Task: estimate the GGA-PBE result for Pt2Au2CdGe (space group P-6m2).
Answer: V/N 17.4 Å3/atom